L12 Ni3Pd [Pm-3m] by WC -> spin polarization near the Fermi level -80.94 %, Voigt–Reuss–Hill shear modulus 95.14 GPa, Young's modulus (Voigt–Reuss–Hill average) 250.8 GPa, elastic stiffness constant C$_{11}$ 306.3 GPa, elastic stiffness constant C$_{12}$ 191.4 GPa, elastic stiffness constant C$_{44}$ 133.4 GPa
inverse spinel Fe$_3$O$_4$, (001) in-plane biaxial strain of +1.6%, no out-of-plane cell relaxation by DFT (PBEsol) (remark: doubtful: the average over energy may be far from the value at the Fermi level itself, and can even change the other way) -> spin polarization near the Fermi level -76.07 %
cubic Zn$_2$MnSi [Fm$\bar{3}$m], under 12 GPa by r2SCAN meta-GGA -> spin polarization near the Fermi level -31.36 %, maximum spin magnetic moment on a single atom 3.637 μB
rhombohedral LuCoMnO$_4$ [R3m], (0001) in-plane biaxial strain of -4.5%, no out-of-plane cell relaxation by DFT (PBE) (remark: doubtful) -> spin polarization near the Fermi level -65.06 %, energy difference ΔE with respect to the unstrained lattice 60.05 meV/atom
β-H$_2$CoO$_2$, -0.5% biaxial strain parallel to (0001) by r2SCAN+rVV10 -> spin polarization near the Fermi level -100 %, maximum spin magnetic moment on a single atom 2.705 μB, energy difference ΔE with respect to the unstrained lattice 0.161 meV/atom, mean in-plane stress σ$_∥$ (positive = tensile) -0.900 GPa
Zr2FePt3 [R-3m], +5.4% shear strain between [0001] and [1-100] by DFT (PBEsol) -> spin polarization near the Fermi level -37.88 %, tangential stress 4.207 GPa
hexagonal La$_2$MoN$_2$O$_2$ [P$\bar{6}$m2], under 1.5 GPa by DFT (PBEsol) (remark: doubtful) -> spin polarization near the Fermi level -17.24 %
FeCoO4, sheet by DFT-LDA (remark: doubtful) -> spin polarization near the Fermi level -67.23 %
cubic Mn$_3$NiN [Pm$\bar{3}$m], ε_[001] = -0.75%, uniaxial by DFT (PBEsol) -> spin polarization near the Fermi level 5.29 %, maximum spin magnetic moment on a single atom 1.831 μB, energy difference ΔE with respect to the unstrained lattice 0.617 meV/atom, uniaxial normal stress (compression negative) -1.953 GPa
hexagonal Lu$_2$MoN$_2$O$_2$ [P$\bar{6}$m2], under 2.5 GPa by DFT (PBE) (remark: doubtful) -> spin polarization near the Fermi level -21.79 %
cubic Co$_3$Te$_4$ [Fd$\bar{3}$m] by r2SCAN meta-GGA (remark: doubtful) -> spin polarization near the Fermi level -34.00 %, maximum spin magnetic moment on a single atom 1.390 μB
tetragonal ZrTiCu$_2$ [P4mm], +1% biaxial strain parallel to (001) by DFT (PBEsol) -> spin polarization near the Fermi level -0.26 %, mean in-plane stress σ$_∥$ (positive = tensile) 0.646 GPa
tetragonal WCrO$_6$ [P4/mmm] by DFT (PBE) (remark: doubtful) -> spin polarization near the Fermi level -27.97 %
tetragonal Fe$_6$PdNi [P4/mmm], -1.5% biaxial strain parallel to (001) by DFT (PBEsol) -> spin polarization near the Fermi level -62.36 %, maximum spin magnetic moment on a single atom 2.716 μB, energy difference ΔE with respect to the unstrained lattice 0.871 meV/atom, mean in-plane stress σ$_∥$ (positive = tensile) -0.609 GPa
Li2DyIn [Fm-3m] by r2SCAN+rVV10 -> spin polarization near the Fermi level -88.35 %, maximum spin magnetic moment on a single atom 4.512 μB
rhombohedral FeVO$_3$ [R3c] by DFT (PBEsol) -> spin polarization near the Fermi level -99.16 %, maximum spin magnetic moment on a single atom 3.343 μB